Simulation summary

Q: What does HSE06 hybrid DFT give for the magnesium-fluorine pair (Mg(Hf)–F(O)) in orthorhombic HfO₂ (No. 29) (charge 0, spin 1/2, on the O site with 3 Hf at a mean 2.10 Å, about C1 symmetry, nucleus: O with 3 Hf at 2.05 to 2.14 Å, 2.76 Å from the atom with the most spin) (remark: this charge is never the stable one; the electron may be partly the host's own)?
A: The principal component of A(¹⁷O) with the smallest absolute value is -1.23 MHz, the ¹⁷O HFC principal value A_ii (second largest in magnitude) is -1.33 MHz, the oxygen-17 hyperfine interaction tensor eigenvalue farthest from zero is -14.1 MHz and the core correction A_1c to the ¹⁷O Fermi-contact hyperfine coupling is 3.31 MHz.